DFT results

Formula; Symmetry; Theory; Result
Ti2TaVGe2; P-4m2, no. 115; PET-MAD-S 1.6 (machine-learned potential); ΔEf -0.59 eV per atom
Ba4Li3AgSb4; Imm2, no. 44; DFT-LDA; hole conductivity effective mass (directional harmonic mean) 0.201 mₑ